When an O dopant on a N site next to a Ti dopant on an Al site (O<sub>N</sub>–Ti<sub>Al</sub>) in wurtzite AlN (charge -1, spin 3/2, about C1 symmetry, nucleus: Al with 4 N at 1.87 to 1.90 Å, 5.3 Å from the atom with the most spin) is calculated with DD-PBE0 on HSE06 geometries, the quadrupole coupling eQVzz/h of ²⁷Al is 2.57 MHz and the net spin on the atom (in its Voronoi cell) is 0.009 electrons. We ran r2SCAN on HSE06 geometries on Y on Al's site next to a vacancy of Al in α-Al2O3 in R-3c (charge 0, spin 1/2, about C1 symmetry, nucleus: Al with 6 O at 1.82 to 2.00 Å, 1.87 Å from the atom with the most spin) (remark: a lower, rearranged state exists) and found that its quadrupole coupling eQVzz/h of ²⁷Al is -2.33 MHz and its net spin on the atom (in its Voronoi cell) is -0.007 electrons.